Computed values

Formula  Symmetry  System  Functional  Result
CsNb19Sb5Te4  P4mm  -  r2SCAN+rVV10  formation energy from the elements -0.2 eV atom⁻¹
trigonal In2Ti6N7  P-3m1  V_Ti^{0} center, Ti-rich  r2SCAN  formation energy E_f 3.2 eV
orthorhombic CdIn2Zr2S8 (001) surface  Imm2  -  r2SCAN+rVV10  surface energy γ 0.4 J/m²
tetragonal Na3Ga3SiSe8  P4/nbm  -  r2SCAN+rVV10  mean surface energy of the equilibrium morphology 0.36 J/m²; area fraction of the dominant facet family in the Wulff shape 41 %; flatness of the Wulff polyhedron 1; Wulff shape elongation 2.59; Wadell sphericity of the Wulff polyhedron 0.85; E_f of a 5 nm nanoparticle -0.837 eV atom⁻¹
monoclinic Li2W2O7  P2_1/c  -  r2SCAN  net magnetic moment μ 0.0 μ_B/atom
Pb2ZnSeF4  Imm2  -  r2SCAN  density ρ 6.99 g/cm^3; energy relative to the most stable decomposition products 23 meV per atom; cohesive energy E_c 3.75 eV atom⁻¹
tetragonal LaAlN2  I-42d  -  HSE06  computed minimum direct band gap 3.41 eV; computed E_g^SOC 3.15 eV
tetragonal VCuSi  P4/nmm  -  r2SCAN  density ρ 6.30 g/cm^3; cohesive energy E_c 4.73 eV atom⁻¹; electronic density of states at the Fermi level N(E_F) 0.192 per eV per atom
hexagonal Co3Pd  P6_3/mmc  -  r2SCAN  formation energy from the elements 0.0 eV atom⁻¹
V2B5  C2/m  no spin  r2SCAN  volume per atom 8 Å3/atom
cubic Ca2Ir (211) surface  Fm-3m  -  r2SCAN+rVV10  surface energy γ 0.9 J/m²
triclinic Li4Ca3Si2N6  P-1  -  HSE06  computed energy band gap 4.0 eV